First-principles data

Tl8S3Cl2 [#12] (wavelength: 1550) was studied in HSE, where its refractive index at 1550 nm on HSE06's bands equals 2.88 and its birefringence at 1550 nm on HSE06's bands equals 0.084.